Calculated properties

Compound & Symmetry & Case & Theory & Remark & Result \\
\hline
reaction Si3H8* + F* → SiH3SiH2SiH2* + HF* on Si-terminated PtSi(011) (axes b < a < c) precovered with 5.1 F per nm² & - & A = 1.58 nm² & harmonic transition-state theory on rev-vdW-DF2 & this method missed its lab check on clean surfaces' barriers; it may split as it lands; the surface itself rearranges & log10 k_fwd (s⁻¹ per site, unit coverages) at 200 °C -7.7; log10 k_fwd (s⁻¹ per site, unit coverages) at 300 °C -4.1; log10 k_fwd (s⁻¹ per site, unit coverages) at 400 °C -1.6 \\
the reaction Ru(chd)(CO)3* → Ru(CO)3* + chd* on Al-terminated RuAl(100) precovered with 1.9 CH3CH(CH2)CH3 per nm² & - & 1.61 nm² cell, chd: 1,3-cyclohexadiene & harmonic transition-state theory on RPBE//rev-vdW-DF2 & a lower path may have been missed; DFT didn't follow the whole path; may be too fast, as any rise to the separated fragments isn't counted; the reactant is unbound in this method, so this means little & log10 of the forward rate constant in s⁻¹ at 200 °C 6.4; log10 of the forward rate constant in s⁻¹ at 300 °C 7.6; log10 of the forward rate constant in s⁻¹ at 400 °C 8.5 \\
a-InGaZnO4 with interstitial O & - & where the defect of charge 0 is a peroxide species, first O coordinated to Ga at 1.88 Å and Zn at 2.07 Å, second to Zn at 2.00 and 2.22 Å & r2SCAN meta-GGA & a learned potential made the glass; not checked against measurements, and a related check on crystals missed; the RPA puts such levels lower in energy; one site in one model; includes a lasting rearrangement of the glass & charge-state transition level (0/2-) under the CBM 1.01 eV \\
polar Pca2₁ phase of HfO2 with 3.12 cat.% Be and compensating vacancies on 1.56% of O sites & - & on a (111) polar-phase template at -2% epitaxial strain, in its own energetically favored orientation, one Hf31BeO63 quasirandom configuration & DFT (PBEsol) & not checked against measurements & shortest cell edge in the pseudocubic setting 4.989 Å; pseudocubic lattice parameter bpc, with apc ≤ bpc ≤ cpc 4.994 Å; longest pseudocubic lattice constant 5.188 Å \\
zinc-blende gallium arsenide & - & V_As-Zn_Ga pair, charge -1, spin 1/2, about Cs symmetry, nucleus: As with 4 Ga at 2.44 to 2.52 Å, 5.96 Å from the atom with the most spin, mean of 2 alike & r2SCAN on HSE06 geometries & this charge is never the stable one; the isotropic part lacks core polarization; in a test radical the isotropic part was over 25% off the all-electron value & ⁷⁵As isotropic hfcc 121 MHz; ⁷⁵As dipolar hyperfine coupling A_dip (A∥ = A_iso + 2A_dip) 7.89 MHz \\
bare WC(0001), ending in W & - & ordered monolayer of the phosphonic acid C10H6F17O3P (R-PO(OH)2 → RPO3H* + ½ H2, R = 1H,1H,2H,2H-perfluorodecyl), coverage 2.73 molecules nm⁻², 1 per surface cell & BEEF-vdW on rev-vdW-DF2 geometries & not checked against measurements & reaction energy per molecule relative to the uncoated surface and gas-phase molecules (negative = favorable) -2.96 eV; WF of the uncoated surface 5.09 eV \\
amorphous SiO2 with 4.1 OH per nm² & - & band of the Si-O stretch of OH bonded to Si (mixed with the bend of OH bonded to Si; motion of the slab's own bonds; the higher in wavenumber of 2 such; one mode per cell) at the reacting site before the step O-H* + SiMe3(NMe2) → O-SiMe2(NMe2)* + CH4, 1.5 nm² cell & DFT (PBEsol) & not checked against measurements; one small patch, and a learned potential made the glass; rough, from few k-points & integrated IR absorption intensity per cell, summed over both in-plane polarisations 41 km/mol \\
amorphous In2O3 & - & O atom (bonded to 3 In; 3.90 Å from the defect) at two interstitial H from a split H2 (charge 0; as one H on metal and a hydroxyl; the metals nearest to either H are In at 1.7 Å, In at 2.7 Å, In at 2.8 Å, In at 2.9 Å and In at 3.2 Å) & HSE06 on r2SCAN geometries & such values missed their lab check; a learned potential made the glass; includes a lasting rearrangement of the glass & C_Q (e²qQ/h) of ¹⁷O 6.36 MHz \\
a free-standing (100) film of 6 cation layers cut from polar orthorhombic (Pca21) ZrO2 & - & polar axis c, 1×2 cell, bare, doped with 2 In for Zr and 1 O vacancy per 51 Å² cell, dopants in the outermost cation layer & LDA on r2SCAN+rVV10 geometries & not checked against measurements; the doped film is only metastable & E_sol(In) per In, bixbyite In2O3 absorbed, monoclinic ZrO2 expelled 0.088 eV per In; doping-induced change in the vacuum level difference (dopant-side surface minus opposite surface) 0.00 eV \\
monoclinic hafnium oxide & P21/c & Li_i-Lu_Hf pair, charge +1, spin 1/2, about C1 symmetry, nucleus: Li with 5 O at 1.80 to 2.31 Å, 2 Hf at 2.48 to 2.75 Å and 1 Lu at 2.60 Å, part of the defect, 3.43 Å from the atom with the most spin & DD-PBE0 on HSE06 geometries & - & ⁷Li isotropic hyperfine coupling constant -0.43 MHz; lithium-7 axial hyperfine parameter (A∥ − a_iso)/2 0.59 MHz; e²qQ/h for ⁷Li 0.29 MHz; ∫(ρ↑ − ρ↓) dV over the atom's Voronoi cell 0.000 electrons \\
monoclinic gallium oxide & - & Si_Ga-Li_Ga pair, charge 0, at a 4-fold site of Ga, C1 symmetry, local vibrational mode: the 2nd highest of 3, mainly a stretch of O-Si & RPBE at r2SCAN's lattice & its lab check passed, but had no case like this & mode frequency (harmonic) 849 cm-1 \\
C & Fd-3m & interstitial Na at the Lomer edge dislocation, Burgers vector 1/2⟨110⟩, line along ⟨110⟩, glide plane (001), core structure: 5/7 ring, one defect per 10.1 Å of line & r2SCAN meta-GGA & this method missed its lab check in Si; the crystal between the cell's cores is strongly sheared & segregation energy to the dislocation with EF at VBM + 0.05 eV, sign chosen so that positive means attraction 9.44 eV; segregation energy to the dislocation with EF at VBM + 3.5 eV, sign chosen so that positive means attraction 12.16 eV \\
Si(111), with one Cl on each top Si atom & - & surface Si atom (bonded to 3 Si, and to F of the adsorbate; 5.4 Å below the adsorbate-free surface's top heavy atom) beside reacted F2 (split into 2 × F (on Si)), coverage 0.87 per nm² & PBEsol ΔSCF on r2SCAN+rVV10 geometries & other products may be lower & Si 2p3/2 binding energy (referenced to the vacuum level of the adsorbate-free surface, calibrated to one measured line) 106.18 eV; Si 2p3/2 core-level shift with respect to the substrate line 1.04 eV \\
a-Ga-Zn-O (cation ratio Ga:Zn = 2:1) & - & O atom (bonded to 2 Ga; 3.47 Å from the defect) at an O vacancy (charge 0; the missing O was bonded to 2 Ga and 1 Zn; nearest metals Ga at 1.7 Å, Zn at 1.7 Å, Ga at 2.4 Å, Ga at 3.2 Å and Ga at 3.5 Å) & r2SCAN meta-GGA & such values missed their lab check; a learned potential made the glass & C_Q (e²qQ/h) of ¹⁷O 4.49 MHz; electric field gradient asymmetry parameter 0.81 \\
zincite (zinc oxide) & - & N_O-Cu_Zn pair, charge +3, spin 1/2, about Cs symmetry, nucleus: O with 4 Zn at 1.90 to 2.02 Å, 3.02 Å from the atom with the most spin, mean of 2 alike & r2SCAN on HSE06 geometries & may be spin-contaminated; in a test radical the isotropic part was over 25% off the all-electron value & isotropic ¹⁷O hyperfine constant A_iso -1.02 MHz; electron–nuclear dipolar coupling constant T for ¹⁷O (A∥ = A_iso + 2T) -1.17 MHz \\
a-Ga-Zn-O (cation ratio Ga:Zn = 1:2) & - & Zn atom (with a share of the trapped electrons; neighbours O at 1.99, 1.99 and 2.02 Å; nearest metal Zn at 2.43 Å; 1.76 Å from the defect) at an O vacancy holding one H (charge -1; as H on metal; the missing O was bonded to 4 Zn; nearest metals Zn at 1.8 Å, Zn at 1.8 Å, Zn at 2.0 Å, Zn at 2.2 Å and Ga at 3.1 Å) & r2SCAN ΔSCF & not checked against measurements; a learned potential made the glass; it may ionize in a larger cell; metals trap two of the electrons, and in HSE06 such forms are almost never as stable as charge +1; without the cell's charged background, about 0.2 eV higher per unit of positive charge & Zn 2p chemical shift in binding energy, referenced to the average of all Zn sites in the defect-free film -0.58 eV \\
hydrogenated amorphous Si network (H12Si108) in which 10% of the atoms are H & - & reaction Si-H + CH3OH → Si-OCH3 + H2 of one molecule with one Si-H bond, one 1.49 Å bond picked to give a low product, attacked Si with 1 H + 3 Si and leaving H with 1 Si & transition-state theory on r2SCAN+rVV10 & not checked against measurements; a learned potential made the glass; may be several orders of magnitude too high; no tunnelling or back reaction & base-10 logarithm of the unimolecular rate constant in s⁻¹ for reaction of the pre-reactive complex at 25 °C -8.5 \\
reactant complex of the gas-phase abstraction Ni(tmeda)Cl2 + F → Ni(CH3N(CH3)CH2CHN(CH3)CH3)Cl2 + HF & - & doublet; tmeda: tetramethylethylenediamine & r2SCAN-D4//ωB97X-D3(BJ) & not checked against measurements; spin-contaminated & relative enthalpy at 298 K (vs. separated reactants) -256.9 kJ mol⁻¹ \\
unmodified rhenium (0001) & - & ordered monolayer of the thiol C6H6S (R-SH → RS* + ½ H2, R = phenyl), coverage 5.08 molecules nm⁻², 2 per surface cell & optB88-vdW on rev-vdW-DF2 geometries & not checked against measurements & reaction energy per molecule relative to the uncoated surface and gas-phase molecules (negative = favorable) -2.21 eV \\
titanium diboride (TiB2) & P6/mmm & Pt in solid solution, Δμi ≤ 0 and vacancy E_f ≥ 0 as the only bounds on the rich limits, no limits from other compounds & optB86b-vdW on r2SCAN geometries & the same calculation in r2SCAN missed its lab check; may not be converged with the cell's size; this route is in doubt & equilibrium activation energy Q for diffusion via Ti vacancies in the Ti-rich limit, measured from its lowest-energy site 11.81 eV; equilibrium activation energy for diffusion by the Ti vacancy mechanism, relative to its most stable site (B-rich limit) 6.57 eV \\
(2×1)-reconstructed Si0.5Ge0.5(100) with each dimer atom capped by a single Cl & - & surface Si atom (bonded to Si and 2 Ge, and to C of the adsorbate; 2.0 Å below the adsorbate-free surface's top heavy atom) beside reacted AlMe3 (split into C2H6AlCl (with Cl from the slab, on Cl) and CH3 (on Si)), coverage = 0.82/nm2 & PBEsol ΔSCF on r2SCAN+rVV10 geometries & its lab check passed, but had no case like this; one random arrangement of the alloy; other products may be lower & Si 2p3/2 binding energy (referenced to the vacuum level of the adsorbate-free surface, calibrated to one measured line) 105.43 eV; Si 2p3/2 core-level shift with respect to the substrate line 0.07 eV \\
TiAl3 & I4/mmm & Cr migration by the vacancy mechanism, starting from Cr on Al's site and a vacancy of Al, whose lowest pair has Cr moved to Ti's site & r2SCAN meta-GGA & - & chromium Bader net charge in the minimum-energy state -0.08 e; μ(Cr) in the lowest-energy state 2.93 μ_B; defect-induced volume change upon relaxation, lowest-energy state -2.7 Å³; shortest Cr-Al distance in the lowest-energy state 2.63 Å; shortest Cr-Ti distance in the lowest-energy state 2.72 Å \\
wurtzite gallium nitride & - & In_Ga-Al_Ga pair, charge 0, atom: In with 4 N at 2.11 Å, part of the defect & r2SCAN meta-GGA & - & net Bader charge on In in the ground state 1.54 e \\
bare rutile GeO2(110) & - & etch step *GeBr2 + HBr(g) → *GeBr2-Br + H (on 1 O) (HBr splitting its H-Br bond; once the site has reacted with 2 HBr), 1.07 nm² cell & RPBE//r2SCAN+rVV10 & not checked against measurements; other bonds change too; sensitive to the slab's thickness; the product isn't quite the equation's & Ea,rev 0.21 eV \\
bixbyite scandium oxide & - & Mo_Sc, at the 8a Wyckoff position, CN = 6 (O), d_avg = 2.12 Å, growth conditions most favourable for incorporation, Δμ(Mo) = 0 eV, Δμ(Sc) = -4.9 eV, zero = pure element & r2SCAN with HSE06 band edges & the defect may not keep this charge in a larger cell; not checked against measurements & charge-state -3 formation energy (EF at the VB maximum) 17.22 eV \\
unmodified platinum (111) & - & ordered monolayer of the phosphonic acid C11H23O3P (R-PO(OH)2 → RPO3H* + ½ H2, R = undec-10-enyl), coverage 3.75 molecules nm⁻², 1 per surface cell & r2SCAN+rVV10 on rev-vdW-DF2 geometries & this kind of calculation missed its lab check; such changes were mostly too negative & coating-induced work function change -1.57 eV \\
amorphous In-Zn oxide (In:Zn = 1:2) & - & O atom (bonded to 2 In and 2 Zn at 1.99 to 2.11 Å), defect-free, quenched sample 6 & LAK on r2SCAN geometries & such values missed their lab check; a learned potential made the glass; the sign means little, as η is near 1 & C_Q (e²qQ/h) of ¹⁷O 2.46 MHz \\
wurtzite AlN with Mg on 25% of the cation sites and Hf on 25% of the cation sites, with the dopants filling adjacent basal planes in turn & - & stress-free, Al24Mg12Hf12N48 cell & r2SCAN+rVV10 & this method missed its lab check & basal-plane high-frequency permittivity ε∞,11, 3 ∥ c 5.08; electronic contribution-only relative permittivity ε∞,33, 3 ∥ c 5.12 \\
encounter complex in the gas-phase protolytic reaction of MoBr4 with H2O2 yielding Mo(OOH)Br3 and HBr & - & 2S+1 = 3 & ωB97X-D3(BJ) & - & Mo–Br separation for the bond that undergoes scission in the reaction 2.40 Å; Mo–Br Mayer BO (bond cleaved in the reaction) 1.04; H–O separation for the bond that undergoes scission in the reaction 0.98 Å; H–O Mayer BO (bond cleaved in the reaction) 0.94; Mo-O bond distance (bond that forms during the reaction) 2.31 Å; Mayer bond order (MBO) of the Mo–O bond created during the reaction 0.31 \\
transition state of the gas-phase addition W((CH3)3CN)2(N(CH3)2)2 + N2H4 → W((CH3)3CNH)((CH3)3CN)(N(CH3)2)2(NH2NH) & - & singlet-state reaction & ωB97X-D3(BJ) & - & bond-breaking H···N distance 1.34 Å; H-N Mayer bond order (breaking bond) 0.41; distance between the W and N atoms of the bond being made 2.35 Å; BO_Mayer(W–N) of the forming bond 0.52; distance between the H and N atoms of the bond being made 1.24 Å; BO_Mayer(H–N) of the forming bond 0.48 \\
W vacancy at the Si-terminated C11b WSi2(101) surface & - & most stable termination, unreconstructed & DFT (PBEsol) & the same calculation in r2SCAN missed its lab check on pure metals' adatoms; a lower path may exist; a lower form of the defect may exist; may depend on the cell's size; may not be converged with the cell's size; uses lower magnetic states in which it wasn't relaxed; this ideal face wouldn't be stable in equilibrium & diffusion barrier Em along [010] 2.84 eV; Arrhenius activation energy for diffusion (formation + migration) in direction [010], stoichiometric material at 300 °C 4.13 eV; saddle-point energy Esp for jumps parallel to [010], measured from the unreconstructed defect 2.84 eV; Em (⊥ [010]) 3.98 eV; Q⊥ (E_f + Em) for diffusion perpendicular to [010], stoichiometric crystal at 300 °C 5.27 eV; transition-state energy relative to the unreconstructed defect for migration perpendicular to [010] 3.98 eV \\
uncoated NiAl(110) substrate & - & ordered monolayer of the alkyne C10H18 (R-C≡CH → RCC* + ½ H2, R = octyl), coverage 4.33 molecules nm⁻², 1 per surface cell & rev-vdW-DF2 & this kind of calculation missed its lab check; such changes were mostly too negative & coating-induced work function change -1.39 eV \\